When double perovskite LiLa2RuO6 (+2.4% (001) biaxial strain, out-of-plane dimension fixed) is calculated with r2SCAN, the mean distance to the nearest neighbour is 2.074 Å, the shortest distance from La to its first shell of neighbours is 2.432 Å and the longest distance from La to its first shell of neighbours is 2.761 Å. We ran rVV10 on C4O6 (P21/c) and found that its volume is 11.1 Å³ per atom.